{"compound": "cubic CaF12Rb4Zn3", "space_group": "Im-3m, cubic", "method": "DFT (r2SCAN)", "conduction-band density-of-states effective mass [mₑ]": 0.51, "effective DOS Nc (T = 300 K) [per cm³]": 9.1e+18, "energy offset of the second conduction band from the first [eV]": 2.76, "hole effective mass [mₑ]": 1.5, "effective hole mass for density of states calculations [mₑ]": 1.4, "effective density of states in the valence band at 300 K [per cm³]": 4.3e+19}